r²SCAN run on Sc3Pd2Ni (space group P4/mmm), -3% uniaxial strain along [110] (remark: doubtful) finished: energy relative to the unstrained structure = 5.329 meV/atom